Formula  System  Theory  Remark  Result
Cl-terminated Si(100)-(2×1) (one Cl per dimer atom)  etch step (*O)(*Si)(*SiCl)SiCl + Cl2(g) → (*Si)(*SiCl)SiCl2 + *OCl (Cl2 breaking the Si-O back bond; O inserted in one of its back bonds), 1.18 nm² cell  r2SCAN+rVV10  its k-points omit Γ, so the gap may be too wide  highest occupied level of the slab relative to the vacuum level before reaction -6.27 eV; E_LUMO − E_vac of the slab before reaction -4.56 eV; highest occupied eigenvalue of the reacted slab, referenced to the vacuum level, with no gas-phase products present -6.26 eV; vacuum-aligned lowest unoccupied level of the product slab, free of gaseous products -4.72 eV
a-Si₃N₄ surface bearing 4.3 NH₂ groups and 4.3 NH groups per nm²  full inhibitor layer of trimethoxy(phenyl)silane (bound by SiPh(OMe)3 + H* → SiC8H11O2* + CH4O), 1.16 nm² cell, 1.7 molecules per nm²  r2SCAN+rVV10  one patch of a glass that a learned potential made; the slab has a lower form; this layer may not form  vacuum-aligned highest occupied level of the slab -4.44 eV; lowest unoccupied state of the slab, referenced to vacuum -1.30 eV
OH-terminated SiO₂(101) (α-cristobalite, single silanols, 4.9 OH nm⁻²)  etch step (*O)3HfF + HF(g) → (*O)2HfF2···*OH (HF adding across the Hf-O back bond; Hf in place of the reacting Si atom), 1.63 nm² cell  r2SCAN+rVV10  -  highest occupied level of the slab relative to the vacuum level before reaction -8.24 eV; E_LUMO − E_vac of the slab before reaction -1.61 eV; μ_⊥(TS) − μ_⊥(initial surface) per cell, positive toward the vacuum -0.09 e Å
amine-functionalized monoclinic HfO₂(001) bearing 3.8 bridging NH₂ and 3.8 bridging OH groups per square nanometer  full inhibitor layer of aniline (bound by aniline + NH2* → C6H6N* + NH3), 1.06 nm² cell, 3.8 molecules per nm²  r2SCAN+rVV10  the slab has a lower form  vacuum-aligned highest occupied level of the slab -5.36 eV; lowest unoccupied state of the slab, referenced to vacuum -2.59 eV
initially clean Ge(100)-p(2×2) with buckled dimers after adsorption of 6.3 O atoms per nm²  1.28 nm² cell  r2SCAN+rVV10  a rebuilt layer, which a real surface needn't reach; this method missed its lab check on level shifts  highest occupied energy level of the slab with respect to vacuum -5.49 eV; absolute conduction band edge energy of the slab (vacuum scale) -5.07 eV